When the (101) facet of Au4HfMn (P4/mmm, no. 123) (9.6 Å thick film) is calculated with DFT (PBEsol), the density of states within about 0.2 eV of the Fermi level is 0.577 states/eV per atom, the spin polarisation near the Fermi level is -18.30 % and the largest spin moment on one atom is 4.071 μB.
We ran DFT (PBEsol) on Co2NiTa (I-4m2, no. 119) (remark: without LO-TO splitting) and found that its top optical phonon is 255 cm⁻¹.
We ran DFT (PBEsol) on the (010) facet of ordered Mg0.5Cd0.5Se (Cm, no. 8) (10.6 Å thick film) and found that its ionization potential is 5.98 eV.
We ran optB88-vdW on ZrNb2N3 (P-6m2) and found that its density of states within about 0.4 eV of the Fermi level is 0.303 states/eV per atom.
When SbSe3Si (R-3, no. 148) is calculated with SevenNet-0+D3(BJ) (machine-learned potential), the shear modulus (Hill average) is 11.97 GPa, the Young's modulus (Hill average) is 30.89 GPa, the elastic constant C11 is 57.56 GPa, the elastic constant C12 is 23.33 GPa, the elastic constant C13 is 11.73 GPa and the elastic constant C33 is 29.39 GPa.
We ran r2SCAN meta-GGA on O_N (site 5 of 5) in HfN5NbZr3 (Cm, no. 8) (on 1 of 15 sublattice sites) and found that its lattice constant a is 5.576 Å, its lattice constant b is 3.218 Å, its lattice constant c is 13.20 Å, its mean distance from the doped site to its 6 nearest neighbours is 2.380 Å and its change in volume per atom is 0.385 %.
We ran r2SCAN meta-GGA on the (110) facet of AuSc4Se3 (P2/c, no. 13) (9.8 Å thick film) and found that its work function is 3.23 eV.
We ran HSE06 hybrid DFT on O8PSr3V (R3m, no. 160) and found that its calculated band gap is 5.42 eV.
When Al2PtRh (P4/mmm, no. 123) is calculated with DFT (PBEsol) (remark: doubtful: the cell and its end members may not have kept one structure), the energy of mixing from RhAl and PtAl in the Pm-3m structure is -8.414 meV/atom.
We ran HSE06 hybrid DFT on the (10-11) facet of Al7La6 (R-3m, no. 166) (14.9 Å thick film) (remark: doubtful: it includes the strain energy of another functional's geometry) and found that its surface energy is 1.05 J/m².
We ran SCAN on neutral Vac_Mg in CdMgO4Zn2 (I-42m, no. 121) (32-atom simulation cell) and found that its net spin moment of the cell is 2 μB and its largest spin moment on one atom is 0.367 μB.
We ran HSE06 hybrid DFT on Zr substituting for Mg in AlB2-type MgB2 (P6/mmm) (12.5% Zr) and found that its density of states within about 0.4 eV of the Fermi level is 0.155 states/eV per atom.
We ran HSEsol on CCrReSc2Si2 (P1, no. 1) and found that its density of states within about 0.4 eV of the Fermi level is 0.389 states/eV per atom.
When IrRuS4 (P2_1/c, no. 14) is calculated with MACE-MPA-0 (machine-learned potential), the shear modulus (Hill average) is 129.9 GPa, the Young's modulus (Hill average) is 322.9 GPa, the highest zone-centre vibration of the computed cell is 375.4 cm⁻¹, the energy of mixing from IrS2 and RuS2 in the Pa-3 structure is -15.13 meV/atom, the Poisson's ratio (Hill average) is 0.243 and the longitudinal speed of sound in a polycrystal is 7.092 km/s.
We ran PET-OMat-S (machine-learned potential) on In2NY6 (Fm-3m, no. 225) and found that its energy of formation is -0.69 eV per atom.
We ran DFT (PBEsol) on V substituting for Sn in Ag2FeSnSe4 (Pmn21) (1 in 4) and found that its net spin moment of the cell is 1 μB and its largest spin moment on one atom is 3.043 μB.
When Co2NiPt2 (Amm2, no. 38) is calculated with r2SCAN meta-GGA, the bulk modulus is 228 GPa.
We ran DFT (PBEsol) on the (101) facet of NiPTa4 (P4/mcc, no. 124) (3.8 Å thick film) and found that its calculated band gap is 0.00 eV.
When Cu4GePbS4Se2 (Cm, no. 8) is calculated with TM, the density of states within about 0.4 eV of the Fermi level is 0.331 states/eV per atom.
We ran DFT-LDA on the (11-20) facet of GeNTi2 (R-3m, no. 166) (6.0 Å thick film) (remark: doubtful: it includes the strain energy of another functional's geometry) and found that its surface energy is 2.25 J/m².
We ran HSE06 hybrid DFT on Ir_Rh in MoNbRhTa (F-43m, no. 216) (on 1 of 8 sublattice sites) (remark: doubtful: it includes the strain energy of another functional's geometry) and found that its substitution energy is -0.41 eV.
When the (100) facet of BaO3Sr2 (Immm, no. 71) (5.5 Å thick film) is calculated with r2SCAN meta-GGA, the calculated band gap is 1.40 eV.
When the (11-20) facet of Cs5CuSb2 (R-3m, no. 166) (9.5 Å thick film) is calculated with HSE06 hybrid DFT, the ionization potential is 2.30 eV.
When Cl_Te (site 1 of 2) in AsLa4Te3 (I4/mmm, no. 139) (doped with 8.33% chlorine) is calculated with r2SCAN meta-GGA, the lattice constant a is 6.392 Å, the lattice constant c is 12.84 Å, the mean distance from the doped site to its 6 nearest neighbours is 3.270 Å and the change in volume per atom is -1.109 %.
When Ga_Zn (site 2 of 2) in CdMgSe3Zn (P3m1, no. 156) (on 1 of 6 sublattice sites) is calculated with r2SCAN meta-GGA, the lattice constant a is 4.204 Å, the lattice constant c is 20.55 Å, the mean distance from the doped site to its 4 nearest neighbours is 2.622 Å and the change in volume per atom is 1.195 %.
We ran HSE06+D3 on a sheet of VOF2 (Imm2) (1 layer) and found that its net moment is 0.25 μB per atom.
We ran BEEF-vdW on Cd2Cu6Mg2PdPt (R3m, no. 160) (remark: doubtful: it includes the strain energy of another functional's geometry) and found that its energy of mixing from Mg4PdPtCu6 and Cd4PdPtCu6 in the R-3m structure is -12.24 meV/atom.
When Pt_Si in orthorhombic magnesium silicon nitride (Pna2_1, no. 33) (on 1 of 8 sublattice sites) is calculated with r2SCAN meta-GGA, the substitution energy is 8.53 eV.
When the (11-20) surface of Mn6CN2 (P-31m) (9.4 Å film) is calculated with MACE-MPA-0 (machine-learned potential), the surface energy is 1.70 J/m².
We ran r2SCAN meta-GGA on neutral Si_Br in a sheet of Ac2Br2Si (35-atom simulation cell) (remark: doubtful) and found that its work function is 3.83 eV.
When the (100) facet of LaRhSn2 (Cmcm, no. 63) (6.8 Å thick film) is calculated with HSE12s, the density of states within about 0.2 eV of the Fermi level is 0.760 states/eV per atom.
When the (100) facet of AsNbOY (P4/nmm, no. 129) (9.8 Å thick film) is calculated with r2SCAN meta-GGA, the surface energy is 1.62 J/m².